Formula  Symmetry  Case  Functional  Remark  Result
CoPd2K2S4 (110)  Fmmm  5.3 Å film  DFT-PBEsol  -  density of states within about 0.2 eV of the Fermi level 0.577 states/eV per atom; spin polarisation near the Fermi level 1.77 %; largest spin moment on one atom 1.370 μB
Al7Co2Fe2 (010)  C2/m  11.1 Å film  PET-OMat-S (machine-learned potential)  -  surface energy 1.96 J/m2
CuAgCo2 (100)  I4/mmm  7.1 Å film  DFT-r2SCAN  -  mean distance to the nearest neighbour 2.495 Å; distance between the film's outermost nuclei 5.835 Å; shortest distance between two atoms 2.425 Å
Al3Ga2InAs6  Pmm2  -  rVV10  -  calculated widest gap near the Fermi level 0.635 eV; calculated gap between filled and empty levels 0.635 eV
NaPSe3  C2/m  (010) surface, 15.3 Å film  DFT-HSE06  -  mean distance to the nearest neighbour 2.329 Å; distance between the film's outermost nuclei 15.53 Å; shortest distance between two atoms 2.109 Å
AlCuFeTi  F-43m  Cu_{Fe}× center, 32-atom cell, from the pure elements  DFT-PBEsol  -  defect formation energy -0.09 eV
vacancy-ordered double perovskite Cs2TeCl6  -  -  DFT (LDA)  -  calculated smallest direct gap 2.748 eV
Sr2Ca2Au  C2/m  neutral Ca vacancy (site 2 of 2), 30-atom cell  optB88-vdW  doubtful: a label or description may not fit the structure that was computed  density of states within about 0.4 eV of the Fermi level 0.945 states/eV per atom